Calculated properties

HfTaS2Te2 (P3m1)
functional: rev-vdW-DF2
E_f: -0.96 eV per atom

Al3Ga5P4As4 (P-1)
functional: SCAN+rVV10
remark: doubtful: it includes the strain energy of another functional's geometry
E_f: -0.09 eV per atom

Rh2ZnPdBi8 (I4/mmm)
functional: optB88-vdW
E_f: 0.03 eV per atom

Ba5SrLa2In8 (I4/mmm)
functional: HSE
E_f: -0.49 eV per atom

K4Cu2AsSb (Amm2)
functional: GGA-PBEsol
E_f: -0.30 eV per atom

TiCuSn4 (P4/mcc)
functional: GGA-PBEsol
E_f: -0.12 eV per atom

Sc3VRu4 (P4/mmm)
functional: PET-OMat-S (machine-learned potential)
E_f: -0.47 eV per atom

Ga8As3PSb4 (R-3m)
functional: MACE-MPA-0 (machine-learned potential)
E_f: -0.01 eV per atom